Computed values

According to PET-OMat-S (machine-learned potential), Co₂FeZn₃ in Cmmm, #65 has a shear modulus (Hill average) of 40.94 GPa, a Young's modulus (Hill average) of 111.4 GPa, a Poisson's ratio (Hill average) of 0.361, a longitudinal speed of sound in a polycrystal of 4.770 km/s, a transverse speed of sound in a polycrystal of 2.227 km/s and an elastic Debye temperature of 322.5 K. At the MACE-MPA-0 (machine-learned potential) level, MnNScSn in P6̄m2, #187 shows a shear modulus (Hill average) of 41.12 GPa, a Young's modulus (Hill average) of 104.6 GPa, an elastic constant C11 of 153.5 GPa, an elastic constant C12 of 83.41 GPa, an elastic constant C13 of 27.26 GPa and an elastic constant C33 of 122.8 GPa. At the PET-OMat-S (machine-learned potential) level, CrNi₈ in I4/mmm, #139 shows a shear modulus (Hill average) of 96.03 GPa, a Young's modulus (Hill average) of 247.5 GPa, an elastic constant C11 of 348.1 GPa, an elastic constant C12 of 78.92 GPa, an elastic constant C13 of 158.1 GPa and an elastic constant C33 of 271.4 GPa. According to LDA, GeLiNbRu in F4̄3m, #216 (with the lattice vectors of LiNbRuSi) has a shear modulus (Hill average) of 94.34 GPa, a Young's modulus (Hill average) of 247.6 GPa, an elastic constant C11 of 294.0 GPa, an elastic constant C12 of 182.7 GPa and an elastic constant C44 of 134.4 GPa. At the PET-OMat-S (machine-learned potential) level, CuNbPd₆ in Amm2, #38 shows a shear modulus (Hill average) of 63.68 GPa, a Young's modulus (Hill average) of 169.3 GPa, a highest zone-centre vibration of the computed cell of 221.2 cm⁻¹, an energy relative to the P4/mmm order of 6.540 meV/atom, a Poisson's ratio (Hill average) of 0.329 and a longitudinal speed of sound in a polycrystal of 4.795 km/s. At the Stillinger-Weber (force field) level, Cd₆S₂SeTe₃ in Cm, #8 shows a shear modulus (Hill average) of 25.90 GPa, a Young's modulus (Hill average) of 66.05 GPa, a Poisson's ratio (Hill average) of 0.275, a longitudinal speed of sound in a polycrystal of 3.861 km/s, a transverse speed of sound in a polycrystal of 2.151 km/s and an elastic Debye temperature of 230.3 K. According to PET-OMat-S (machine-learned potential), CSi₂V₂Y₂ in C2/m, #12 has a shear modulus (Hill average) of 71.18 GPa, a Young's modulus (Hill average) of 178.5 GPa, a Poisson's ratio (Hill average) of 0.254, a longitudinal speed of sound in a polycrystal of 6.645 km/s, a transverse speed of sound in a polycrystal of 3.815 km/s and an elastic Debye temperature of 491.9 K. According to PET-OMAD-S (machine-learned potential), Al₂Ge₂InPtSr₃ in Amm2, #38 has a shear modulus (Hill average) of 40.85 GPa, a Young's modulus (Hill average) of 99.43 GPa, a Poisson's ratio (Hill average) of 0.217, a longitudinal speed of sound in a polycrystal of 4.264 km/s, a transverse speed of sound in a polycrystal of 2.563 km/s and an elastic Debye temperature of 297.2 K. According to MACE-MPA-0 (machine-learned potential), W2Nb2C3 in C2/m has a shear modulus (Hill average) of 110.9 GPa, a Young's modulus (Hill average) of 290.2 GPa, a Poisson's ratio (Hill average) of 0.308, a longitudinal speed of sound in a polycrystal of 5.888 km/s, a transverse speed of sound in a polycrystal of 3.100 km/s and an elastic Debye temperature of 449.3 K. At the MACE-MPA-0 (machine-learned potential) level, CaHPZn in P6₃mc, #186 shows a shear modulus (Hill average) of 46.08 GPa, a Young's modulus (Hill average) of 111.7 GPa, an elastic constant C11 of 128.9 GPa, an elastic constant C12 of 42.82 GPa, an elastic constant C13 of 27.91 GPa and an elastic constant C33 of 127.9 GPa. According to PET-MAD-S 1.6 (machine-learned potential), MoTi₃ in Cmcm, #63 (remark: doubtful: it relaxed to a cell whose proportions differ from the given one's by over 8%) has a shear modulus (Hill average) of 39.54 GPa, a Young's modulus (Hill average) of 107.3 GPa, an energy relative to the Immm structure of 47.01 meV/atom, a Poisson's ratio (Hill average) of 0.356, a longitudinal speed of sound in a polycrystal of 5.447 km/s and a transverse speed of sound in a polycrystal of 2.572 km/s. According to MACE-MPA-0 (machine-learned potential), LaSe₄Sr₃ in Cmmm, #65 has a shear modulus (Hill average) of 29.07 GPa, a Young's modulus (Hill average) of 72.05 GPa, a Poisson's ratio (Hill average) of 0.239, a longitudinal speed of sound in a polycrystal of 4.147 km/s, a transverse speed of sound in a polycrystal of 2.429 km/s and an elastic Debye temperature of 257.4 K. At the PET-MAD-S 1.6 (machine-learned potential) level, TaW₂ in Fd3̄m, #227 shows a shear modulus (Hill average) of 106.4 GPa, a Young's modulus (Hill average) of 279.7 GPa, an elastic constant C11 of 372.1 GPa, an elastic constant C12 of 190.0 GPa, an elastic constant C44 of 118.1 GPa and a Poisson's ratio (Hill average) of 0.314. According to MACE-MPA-0 (machine-learned potential), AgCu₇In in Imm2, #44 has a shear modulus (Hill average) of 37.38 GPa, a Young's modulus (Hill average) of 100.9 GPa, a Poisson's ratio (Hill average) of 0.350, a longitudinal speed of sound in a polycrystal of 4.261 km/s, a transverse speed of sound in a polycrystal of 2.045 km/s and an elastic Debye temperature of 285.6 K. At the SevenNet-0 (machine-learned potential) level, Co₄EuP₃ in P4/mmm, #123 (with the lattice vectors of EuCu₄P₃) shows a shear modulus (Hill average) of 19.57 GPa, a Young's modulus (Hill average) of 48.20 GPa, an elastic constant C11 of 180.8 GPa, an elastic constant C12 of 27.41 GPa, an elastic constant C13 of 20.67 GPa and an elastic constant C33 of 6.50 GPa. According to PET-OMat-S (machine-learned potential), Cu₃Ga₂Ti₅ in P3m1, #156 has a shear modulus (Hill average) of 18.27 GPa, a Young's modulus (Hill average) of 51.45 GPa, an elastic constant C11 of 97.51 GPa, an elastic constant C12 of 83.19 GPa, an elastic constant C13 of 80.85 GPa and an elastic constant C33 of 185.6 GPa.